Calculated properties

Compound	Space group	Case	Theory	Result
LiAlS2	R3m	(11-20) surface, 9.4 Å film	vdW-DF-cx	electron affinity 3.9 eV
BaPtSi3	#107	neutral interstitial C atom, 25-atom cell, from the pure elements	r2SCAN	formation energy 1.3 eV